Computed values

ZrCuSiAs-type LaZnAsO (P4/nmm, no. 129)
functional: GGA-PBEsol
remark: without LO-TO splitting
highest-frequency Γ mode without LO–TO splitting: 426 1/cm

RbGeP (R3m, no. 160)
functional: r2SCAN meta-GGA
remark: without LO-TO splitting
highest-frequency Γ mode without LO–TO splitting: 353 1/cm

Ga$_{3}$Al$_{2}$PAs$_{4}$ (R3m, no. 160)
functional: GGA-PBEsol
remark: without LO-TO splitting
highest-frequency Γ mode without LO–TO splitting: 377 1/cm

In$_{2}$AgZn (P4mm, no. 99)
functional: PET-MAD-S 1.6 (machine-learned potential)
remark: without LO-TO splitting
highest-frequency Γ mode without LO–TO splitting: 138 1/cm

InGaSTe$_{2}$ (Cc, no. 9), -1.5% (001) biaxial strain
functional: r2SCAN+D3(BJ)-ATM
remark: without LO-TO splitting
highest-frequency Γ mode without LO–TO splitting: 375 1/cm

Pb$_{5}$S$_{4}$Te (R-3m, no. 166), -2% (11-20) biaxial strain
functional: GGA-PBEsol
remark: without LO-TO splitting
highest-frequency Γ mode without LO–TO splitting: 237 1/cm

ZrAs$_{2}$O$_{6}$F$_{2}$ (P-3m1, no. 164), at the lattice parameters of ZrP$_{2}$O$_{6}$F$_{2}$
functional: r2SCAN+D3(BJ)
remark: without LO-TO splitting
highest-frequency Γ mode without LO–TO splitting: 1084 1/cm

TaHf2Mo3Al2 (C2)
functional: SevenNet-l3i5 (machine-learned potential)
remark: without LO-TO splitting
highest-frequency Γ mode without LO–TO splitting: 337 1/cm